r²SCAN gives the (010) surface of CsK4 (C2/m) (11.0 Å film) (remark: doubtful) a N(EF) of 1.027 states/eV per atom.
LDA (VWN) gives the (010) surface of NiSi (nickel monosilicide) (Pmmn) (9.8 Å film) a N(EF) of 0.361 states/eV per atom.
GGA-PBEsol predicts that the (11-20) surface of WC-type molybdenum mononitride (P-6m2) (5.7 Å film) has a N(EF) of 0.432 states/eV per atom.
GGA-PBE predicts that the (110) surface of RuCoGa2 (P4/mmm) (6.2 Å film) has a N(EF) of 1.237 states/eV per atom.
PBEsol+SOC predicts that the (111) surface of Rh (Fm-3m) (4.4 Å film) has a N(EF) of 1.710 states/eV per atom.
GGA-PBE gives the (001) surface of Ir2Al9 (P2_1/c) (4.4 Å film) a N(EF) of 0.509 states/eV per atom.
DFT-LDA predicts that an atomically thin sheet of InP (indium phosphide) (P4/nmm) (1 layer) (remark: doubtful) has a N(EF) of 0.250 states/eV per atom.
r²SCAN predicts that the (111) surface of fluorite-type nickel disilicide (6.2 Å film) has a N(EF) of 0.524 states/eV per atom.
DFT-LDA gives the (110) surface of alpha-molybdenum disilicide (I4/mmm) (9.0 Å film) a N(EF) of 0.380 states/eV per atom.
optB88-vdW predicts that TaS2 (R-3m) has a N(EF) of 0.497 states/eV per atom and a mean magnitude of the group velocity on the Fermi surface of 5.924 10⁵ m/s.
r²SCAN gives the (110) surface of Fe2CoMn (P4/mmm) (5.9 Å film) a N(EF) of 0.774 states/eV per atom, a spin polarisation in the vicinity of the Fermi level of -55.04 % and a largest on-site spin moment of 3.607 Bohr magnetons.
RPBE predicts that YAl2Si2 (P-3m1) has a N(EF) of 0.321 states/eV per atom.
GGA-PBE predicts that the (001) surface of Ca2InN (Cmcm) (12.5 Å film) (remark: doubtful) has a N(EF) of 0.390 states/eV per atom.
DFT-LDA gives the (001) surface of BaSnGe2 (Cmcm) (5.2 Å film) (remark: doubtful) a N(EF) of 0.533 states/eV per atom.
GGA-PBEsol gives the (001) surface of CoB (cobalt monoboride) (Pnma) (3.9 Å film) (remark: doubtful) a N(EF) of 0.918 states/eV per atom.
RPBE predicts that the (010) surface of marcasite iron ditelluride (Pnnm) (6.3 Å film) (remark: doubtful) has a N(EF) of 0.674 states/eV per atom.
GGA-PBEsol gives the (0001) surface of TiGe (P6_3/mmc) (10.1 Å film) a N(EF) of 0.279 states/eV per atom.
GGA-PBEsol gives B11 TiCu a N(EF) of 0.605 states/eV per atom and a mean magnitude of the group velocity on the Fermi surface of 3.781 10⁵ m/s.
GGA-PBE predicts that a (010) surface slab of PtNiGeSi (about 12 Å thick, with Pd for the outermost Pt) has a N(EF) of 0.511 states/eV per atom.
optB88-vdW predicts that an atomically thin sheet of W2NbS4Se2 (Cm) (2 layers) (remark: doubtful) has a N(EF) of 0.442 states/eV per atom.
r²SCAN+rVV10 gives TaSnSe4 (P2/m) a N(EF) of 0.467 states/eV per atom.
PBE+D3(BJ) predicts that an atomically thin sheet of TlGaTeS (R3m) (1 layer) has a N(EF) of 0.254 states/eV per atom.
GGA-PBEsol predicts that the (10-10) surface of LiAg3 (P6_3/mmc) (9.8 Å film) (remark: doubtful) has a N(EF) of 0.323 states/eV per atom.
RPBE gives the (11-20) surface of Si2CGe (R3m) (10.1 Å film) (remark: doubtful: the cells may differ in a second way, such as a distortion that only some of them made, so their differences needn't come from the stated change) a N(EF) of 0.284 states/eV per atom.
GGA-PBEsol predicts that RhCo (Amm2) has a N(EF) of 1.408 states/eV per atom, a spin polarisation in the vicinity of the Fermi level of -11.40 % and a largest on-site spin moment of 1.722 Bohr magnetons.
GGA-PBEsol gives FeB-type titanium monosilicide a N(EF) of 0.257 states/eV per atom.
revPBE gives the (100) surface of MnP-type PdSi (Pnma) (8.3 Å film) a N(EF) of 0.320 states/eV per atom.
DFT-LDA predicts that the (111) surface of Ti3Ag (Pm-3m) (4.7 Å film) (remark: doubtful) has a N(EF) of 1.899 states/eV per atom.
DFT-LDA predicts that a (001) surface slab of W2Re (about 13 Å thick ({110} on the underlying cubic axes)) has a N(EF) of 0.913 states/eV per atom.
AM05 gives Ni2O3 (nickel(III) oxide) (R-3c) a N(EF) of 0.807 states/eV per atom and a largest on-site spin moment of 0.000 Bohr magnetons.
PBE+D4 predicts that a sheet of SbGaSe2Te (R3m) (2 layers) has a N(EF) of 0.159 states/eV per atom.
r²SCAN+SOC gives an atomically thin sheet of TiSnSe4 (P2/m) (4 layers) a N(EF) of 0.239 states/eV per atom.